At the r2SCAN+rVV10 level, PdInTe4 (C2/c) (orbitals: In Pd Te) shows a ratio of In s PDOS to total DOS at EF (freestanding layer) of 1 %, an In p contribution to the monolayer DOS at the Fermi level of 2 %, a ratio of Pd s PDOS to total DOS at EF (freestanding layer) of 0.00 %, a monolayer Pd(d) PDOS fraction at EF of 3 %, a ratio of Te s PDOS to total DOS at EF (freestanding layer) of 1 % and a Te p contribution to the monolayer DOS at the Fermi level of 91 %.